Cs3SrMg2H9 (P-3m1, #164) by r2SCAN meta-GGA => electron band mass 0.39 m₀
Rb2UBr5 (Pnma, #62) by r2SCAN+U => per-atom electron population of the occupied Rb(4p) states 6.0, rubidium 4p band centre (filled states only, valence band top at zero) -11.06 eV, per-atom electron population of the occupied U(6d) states 1.7, per-atom electron population of the occupied U(5f) states 3.2, uranium 5f band centre (filled states only, valence band top at zero) -0.16 eV, per-atom electron population of the occupied Br(4p) states 5.5
Al2Se3 (P3m1, #156) by r2SCAN+rVV10 => ab-plane effective electron mass 0.32 m₀, me* along c 0.52 m₀
CoNi4Cu (P4/mmm, #123) by r2SCAN meta-GGA => on-site magnetic moment m_Co 1.98 μ_B
half-Heusler HfIrAs (F-43m) by r2SCAN meta-GGA => average QTAIM charge of Hf 1.80 e, average QTAIM charge of Ir -1.39 e, average QTAIM charge of As -0.41 e
β-RbSmMo2O8 by r2SCAN shifted to the HSE06 gap (remark: 4f levels left out) => direct optical absorption onset E_onset at 1 μm⁻¹ 5.37 eV, theoretical excess of the optical onset over the energy gap 0.26 eV, direct optical absorption onset E_onset at 10 μm⁻¹ 5.54 eV, direct optical absorption coefficient α at λ = 589 nm 0.00 per μm, ideal PCE at 0.5 μm absorber thickness (direct transitions only) 0.0 %
ScAlB4 (Pbam, #55) by r2SCAN meta-GGA => orbital-resolved DOS at EF for Sc 3d (eV⁻¹ per Sc atom) 0.42, orbital-resolved DOS at EF for Al 3p (eV⁻¹ per Al atom) 0.047, orbital-resolved DOS at EF for B 2p (eV⁻¹ per B atom) 0.090
Ti4MnSb2 (I4/mcm, #140) by r2SCAN meta-GGA => formation energy per atom -0.46 eV per atom
ZrIrZn11 (C2/m, #12) by r2SCAN meta-GGA => ε′(633 nm) -3.0, ε″(633 nm) 20
K2AlBr5 (I4mm, #107) by r2SCAN+rVV10 => formation energy per atom -1.60 eV per atom
Rh2Pt9Au (P4/mmm, #123) by r2SCAN meta-GGA => volume per atom 15.3 Å^3/atom
Zr6SiBi2 (P-62m, #189) by r2SCAN meta-GGA => ρλ product along the least favorable axis 50.2 ×10⁻¹⁶ Ω m²